DFT results

When a C atom (in C3H6O; bonded to 3 H and C; 0.2 Å above the adsorbate-free surface's top heavy atom) of reacted acetone (inserted into a surface Si-O bond) on SiO2 (amorphous, dried, strained and exposed Si, free OH: 1.4/nm²) (coverage 0.69 per nm²) is calculated with r2SCAN ΔSCF on r2SCAN+rVV10 geometries (remark: not checked against measurements; one small patch, and a learned potential made the glass; the surface is metastable, as it has a lower form; other products may be lower), the core-level C 1s binding-energy shift (relative to C bonded to 3 H and C in gaseous acetone) is -0.58 eV, the initial-state part of the C 1s shift (relative to C bonded to 3 H and C in gaseous acetone) is 0.34 eV and the final-state (screening) part of the C 1s shift (relative to C bonded to 3 H and C in gaseous acetone) is -0.92 eV.
We ran PBEsol ΔSCF on r2SCAN+rVV10 geometries on a C atom (in CH3Zn; bonded to 3 H and Zn) of reacted ZnMe2 (split into CH3Zn (on Ru) and CH3 (on Ru)) on Ru(0001) (clean surface) (coverage 0.99 per nm²) (remark: not checked against measurements; other products may be lower; a charge-transfer final state, so the main line may lie higher) and found that its core-level C 1s binding-energy shift (relative to C bonded to 3 H and Zn in gaseous ZnMe2, after adding the adsorbate-free surface's work function) is -1.60 eV.
We ran PBEsol ΔSCF on r2SCAN geometries on an Al–H defect pair (Al_C–H_i) in C [No. 227] (charge 0, atom: C with 3 C at 1.49 to 1.52 Å and 1 Al at 1.72 Å, 1.7 Å from the defect) (remark: such values missed their lab check) and found that its core-level C 1s binding-energy shift (relative to the perfect crystal) is -1.93 eV.
We ran PBEsol ΔSCF on r2SCAN+rVV10 geometries on a C atom (in C2H6N; bonded to 3 H and N; one of 2 alike) of the adsorbed product of the step SiMe3(NMe2) → SiMe3* + NMe2* on Mo(110) with half a monolayer of O adsorbed at three-fold hollows in a (2×1) pattern (coverage 0.89 per nm²) (remark: not checked against measurements; the product may have lower forms) and found that its core-level C 1s binding-energy shift (relative to C bonded to 3 H and N in gaseous SiMe3(NMe2), after adding the adsorbate-free surface's work function) is -0.87 eV.
When a C atom (bonded to O and Mo, and to Ti of the surface) of intact adsorbed Mo(CO)6 on bare TiN(100) (coverage 0.86 per nm²) is calculated with RPBE ΔSCF on r2SCAN+rVV10 geometries (remark: not checked against measurements), the core-level C 1s binding-energy shift (relative to C bonded to O and Mo in gaseous hexacarbonylmolybdenum, after adding the adsorbate-free surface's work function) is -5.88 eV.
We ran PBEsol ΔSCF on r2SCAN+rVV10 geometries on a C atom (bonded to H, 2 C and Zr; one of 5 alike) of intact adsorbed ZrCp(NMe2)3 on Ir(111) (clean surface) (coverage 0.98 per nm²) (remark: not checked against measurements; at best metastable, as a reacted form is lower; the hole is probably overscreened in this small cell; a charge-transfer final state, so the main line may lie higher) and found that its core-level C 1s binding-energy shift (relative to C bonded to H, 2 C and Zr in gaseous ZrCp(NMe2)3, after adding the adsorbate-free surface's work function) is 0.77 eV.
When a C atom (bonded to H, C and N; 2.6 Å above the adsorbate-free surface's top heavy atom) of intact adsorbed imidazole on hydroxylated m-HfO2(-111) slab with 2.3 singly coordinated and 2.3 bridge-bonded OH groups per nm² of surface (coverage 0.76 per nm²) is calculated with HSE06 ΔSCF on r2SCAN+rVV10 geometries (remark: not checked against measurements), the core-level C 1s binding-energy shift (relative to C bonded to H, C and N in gaseous imidazole, 1.37 and 1.37 Å from its heavy neighbours) is 0.41 eV.
When a C atom (bonded to 2 H, C and Ga; one of 3 alike) of intact adsorbed GaEt3 on hydroxylated α-Al2O3 (0001) facet with bridge-bonded OH at a surface concentration of 15.3/nm² (coverage 0.73 per nm²) is calculated with HSE06 ΔSCF on r2SCAN+rVV10 geometries (remark: not checked against measurements), the core-level C 1s binding-energy shift (relative to C bonded to 2 H, C and Ga in gaseous GaEt3) is -1.59 eV.